Calculated properties

formula & space group & case & theory & remark & result & measured \\
\hline
Ag20 Au15 Cr1 & Pmm2 & - & DFT-r2SCAN & the magnetic order is undecided & net magnetic moment μ 0.1 μ_B/atom & - \\
Ir2BeSi & Fm-3m & - & DFT-r2SCAN & - & formation energy per atom -0.7 eV atom⁻¹ & - \\
Ba16 Co15 O48 Sb1 & P$\bar{1}$ & - & r2SCAN+U & - & incompressibility 92 GPa & - \\
Ge2 Li2 Pr1 & I4/mmm & (103) surface & DFT-r2SCAN & - & E$_{surf}$ 1.0 J/m² & - \\
Al2 Ga1 P3 & Cc & - & DFT-r2SCAN & - & modulus of rigidity (G) 53 GPa; elastic modulus 134 GPa & - \\
Cr3 N1 Ta3 & Fd$\bar{3}$m & (111) surface, no spin & DFT-PBEsol & - & E$_{surf}$ 3.0 J/m² & - \\
ordered Mg$_{0.75}$Zn$_{0.25}$Te & P$\bar{4}$3m & Si substitutional on Te & the study of a defect (r2SCAN+rVV10, against HSE06's band edges) & - & defect formation energy E$_f$ (E$_F$ at midgap, most favorable chemical potentials) 3.04 eV & - \\
B18 Si1 W5 & P3m1 & dilute limit of Si doping & DFT-r2SCAN & - & dopant solution energy 2.75 eV; solute misfit volume ΔV -2.0 Å³ & - \\
BeSnP2 & I-42d & interstitial Ni & the study of a defect in HSE06 (in r2SCAN's lattice) & - & E$_C$ − E$_D$ (HSE06) 1.09 eV; deepest defect transition level measured from the nearer of the VBM and CBM (HSE06) 0.56 eV & - \\
HfZr & P-6m2 & - & DFT-r2SCAN & - & net magnetic moment μ 0.0 μ_B/atom & - \\
Bi24 Rh1 S48 Sb7 & P1 & - & r2SCAN+rVV10 & - & average volume per atom 26 Å3/atom & - \\
CdZnSi2P4 & I-4 & V on Si's site & the study of a defect (r2SCAN, along one configuration coordinate) & - & defect emission linewidth (FWHM) at T = 300 K 0.22 eV; Huang-Rhys factor of the defect 3.7 & - \\
Ga7BN8 & Cm & C on N's site & r2SCAN, against HSE06's band edges & - & donor ionisation energy (E$_C$ − E$_D$) 2.92 eV; acceptor ionization energy ΔE$_A$ from the valence band edge 1.20 eV; deepest defect level measured from the nearest band edge 1.20 eV & - \\
Zr2AlSi & Amm2 & - & DFT-r2SCAN & - & calculated band gap E$_g$ 0.0 eV & - \\
CaF2-type PtAl$_2$ & - & - & DFT-r2SCAN & - & density ρ 8.04 g/cm3; decomposition energy ΔE$_d$ (compound minus competing phases) -30 meV/atom; cohesive energy 5.25 eV atom⁻¹; DOS at the Fermi level 0.38 per eV per atom & density = 7.963 g/cm³ (X-ray) \\
LaRuGe & P4/nmm & compare: mixture & RPBE against the same mixture relaxed again & - & RPBE energy relative to the mixture of competing phases -30 meV/atom & - \\
Zr3Zn3N & Fd-3m & - & r2SCAN+rVV10 & - & net magnetic moment μ 0.0 μ_B/atom & - \\
SiTe & Cmc21 & - & DFT-r2SCAN & - & formation energy per atom 0.0 eV atom⁻¹ & - \\
Ca3 Mo2 O7 & Cc & - & r2SCAN+U & - & net magnetic moment μ 0.0 μ_B/atom & - \\
La3 Nd2 Sn4 & P2$_1$/c & (102) surface & r2SCAN+rVV10 & - & E$_{surf}$ 1.1 J/m² & - \\
HfTe4 & P4/mcc & (210) surface & DFT-r2SCAN & - & E$_{surf}$ 0.2 J/m² & - \\
O2 Sr1 & Immm & - & DFT-r2SCAN & - & density ρ 4.35 g/cm3; decomposition energy ΔE$_d$ (compound minus competing phases) 23 meV/atom; cohesive energy 4.55 eV atom⁻¹ & O2 Sr1 (tetragonal, I4/mmm): density = 4.78 g/cm³ (298 K) \\
Nb3 Sb2 Te5 & P4$_2$/mnm & (211) surface & DFT-r2SCAN & - & E$_{vac}$ − E$_F$ 4.6 eV & - \\
Hf15CuGe16 & Cm & - & DFT-PBEsol & - & net magnetic moment μ 0.0 μ_B/atom & - \\